At the DFT-r2SCAN level, the phosphorus–carbon complex (P_C–C_i) in 4H-silicon carbide (4H host, defect of charge +1 at the C site having 4 Si atoms 1.89 Å away) shows a Bader charge of Si (one atom 3.2 Å from the defect's centre) of 2.73 e, a Bader charge of Si (one atom 3.4 Å from the defect's centre) of 2.75 e, a Bader charge of C (one atom 3.5 Å from the defect's centre) of -2.70 e, a Bader charge of Si (one atom 3.6 Å from the defect's centre) of 2.75 e, a Bader charge of C (one atom 3.9 Å from the defect's centre) of -2.70 e and a Bader charge of C (one atom 4.0 Å from the defect's centre) of -2.73 e.
At the ωB97M-V//r2SCAN+rVV10 level, Hf(OEt)4 adsorbed on amorphous SiO2 with 4.1 Si-CH3 per nm² (coverage 0.34 per nm², intact) (remark: not checked against measurements; one small patch, and a learned potential made the glass; counts from the monomer, though the vapour can be largely dimers) shows an adsorption energy (negative if bound) of -1.05 eV.
According to PBE0-D3(BJ)//ωB97X-D3(BJ), the formation of Al(CH3)2 and CH3Cl from Al(CH3)2Cl and CH3 via gas-phase abstraction (remark: the same calculation in ωB97M-V missed its lab check on activation energies; the saddle lies below the separated products) has an activation enthalpy at 298 K (from separated reactants, doublet path) of 127.6 kJ/mol.
At the DFT-PBEsol level, Al on the Sc site at the coincidence interface between Al3Sc(111) and O-terminated α-quartz SiO2(0001) (3:4 surface-cell coincidence at 30° rotation, SiO2 strained by 1.7% and 1.7%, one antisite atom per 0.87 nm²) (remark: not checked against measurements; an idealized interface, with no sites tried inside the SiO2; the partner has distorted; a lower structure may exist; the antisite atom relaxes over 1 Å off that site) shows a segregation energy from a substitutional site in bulk Al3Sc (negative if bound) (most stable site) of -0.93 eV.
According to DFT-HSE06, Zn on Si's site next to interstitial Cu in diamond cubic Si in Fd-3m (charge 0, spin 1/2, about Cs symmetry, nucleus: Si with 4 Si at 2.35 to 2.36 Å, 3.86 Å from the atom with the most spin, mean of 2 alike) (remark: the isotropic part lacks core polarization) has a principal ²⁹Si hyperfine value (smallest in size) of -6.04 MHz, a principal ²⁹Si hyperfine value (middle in size) of -6.15 MHz and a principal ²⁹Si hyperfine value (largest in size) of -17.6 MHz.
At the harmonic transition-state theory on rev-vdW-DF2 level, the elementary step Al(CH3CH(CH2)CH3)(acac)_ad → Al(acac)_ad + CH3CH(CH2)CH3_ad on the Al/Rh-terminated (110) face of RhAl (acac: acetylacetonate) (remark: this method missed its lab check on barriers) shows a log10 of the forward rate constant in s⁻¹ (200 °C) of 4.3, a log10 of the forward rate constant in s⁻¹ (300 °C) of 6.2, a log10 of the forward rate constant in s⁻¹ (400 °C) of 7.5 and a log10 of the backward rate constant in s⁻¹ (300 °C, per site at unit coverages) of 6.2.
At the DFT-PBEsol level, the band of the C-H stretch of CH bonded to three C (4 modes per cell) at the reacting site before the step C-H* + SiMe3(NMe2) → C-SiMe3* + HNMe2 on diamond (111) slab with every top-layer C capped by a single H (A_cell = 0.9 nm²) (remark: not checked against measurements; rough, from few k-points) shows an infrared intensity (per cell, summed over both in-plane directions) of 0.0 km/mol.
According to PBE0-D3(BJ)//ωB97X-D3(BJ), the gas-phase dissociative ionization e⁻ + SiMeEt → SiMe + C2H5⁺ + 2 e⁻ (remark: not checked against measurements) has a thermochemical threshold energy at 0 K of 11.03 eV.
At the rev-vdW-DF2 level, Mo((CH3)3CNH)((CH3)3CN)(NH) adsorbed on Mo/N-terminated β-Mo2N(001) shows a shortest bond from adsorbate Mo to surface Mo of 2.73 Å, a shortest bond from adsorbate N to surface Mo of 2.04 Å, a longest C-C bond length within the adsorbate of 1.54 Å, a longest Mo-N bond length within the adsorbate of 2.13 Å and a longest C-N bond length within the adsorbate of 1.50 Å.
At the DFT (LDA) level, Al0.67Sc0.33N (wurtzite), Ga content 16.7% of cation sites ((0001) film, equibiaxial strain +2%, one SQS realization, cell contents Al24Sc16Ga8N48) (remark: not checked against measurements) shows a longitudinal sound speed along c at open circuit of 7.84 km/s.
According to PBEsol ΔSCF on r2SCAN+rVV10 geometries, a surface Al atom (bonded to H and 3 N; 0.1 Å above the adsorbate-free surface's top heavy atom) beside reacted SiH4 (split into SiH3 (on N) and H (on Al)) on clean AlN(10-10) surface (adsorbed at an areal density of 1.08/nm²) (remark: its lab check passed, but had no case like this; its calibration, in a metal, may not carry over; other products may be lower) has a core-level Al 2p3/2 binding energy (from the vacuum level of the adsorbate-free surface, calibrated to one measured line) of 77.95 eV.
According to HSE06 (partly with r2SCAN force constants) + T-matrix and Boltzmann transport, Sb on Ga's site in α-Ga2O3 in R-3c (neutral, 1e20 defects/cm³, averaged over directions) (remark: the same calculation in r2SCAN missed its lab check) has a lattice thermal conductivity at 200 K of 19.5 W/(m K), a lattice thermal conductivity at 400 K of 9.43 W/(m K) and a lattice thermal conductivity at 600 K of 6.42 W/(m K).
According to ωB97M-V/SMD//B3LYP-D4 with 12 explicit outer waters plus a DLPNO-CCSD(T) correction found without them, the complexation reaction [Si(OH)4] + C6H6O2 ⇌ [Si(C6H5O2)(OH)3] + H2O in aqueous medium (ligand, in any protonation state: catecholate) (remark: not checked against measurements, and ωB97M-V/SMD's mean absolute error on binding constants is 1.8 log units) has a log10 of the equilibrium constant at 25 °C of -3.4.
According to harmonic transition-state theory on r2SCAN+rVV10//rev-vdW-DF2, the reaction CH2NH* → CHNH* + H* on Ru(10-15) (remark: the same calculation in rev-vdW-DF2 missed its lab check on barriers) has a log10 of the forward rate constant in s⁻¹ (200 °C) of 10.6, a log10 of the forward rate constant in s⁻¹ (300 °C) of 10.9, a log10 of the forward rate constant in s⁻¹ (400 °C) of 11.1, a log10 of the backward rate constant in s⁻¹ (300 °C, per site at unit coverages) of 5.0 and a log10 of the reaction probability per collision from the gas (300 °C) of 0.0.
According to HSE06 ΔSCF on r2SCAN geometries, a Ga atom (neighbours O at 1.82, 1.83 and 1.85 Å; H at 1.63 Å; nearest metal Zn at 2.70 Å; 1.63 Å from the defect) at an O vacancy holding two H (charge +2; as one H on metal and a hydroxyl; the missing O was bonded to 1 In, 1 Ga and 1 Zn; nearest metals Zn at 1.9 Å, Ga at 2.0 Å, In at 2.5 Å, Ga at 2.7 Å and Ga at 3.1 Å) in am-InGaZnO4 (remark: not checked against measurements; a learned potential made the glass; without the cell's charged background, about 0.2 eV higher per unit of positive charge) has a core-level Ga 2p binding-energy shift (relative to its element's mean in the defect-free film) of 0.20 eV.
At the r2SCAN+rVV10 level, vacancy-compensated Ga-doped Pca2₁ ZrO2, Ga on 6.25% of cation sites and vacancies on 1.56% of O sites (fully relaxed at zero stress, one Zr30Ga2O63 special quasirandom structure, uniform switching path that exchanges the polar and spacer layers) shows a mean travel of the anions relative to the cations of 0.471 Å and an effective charge of an anion over its travel of -1.97 e.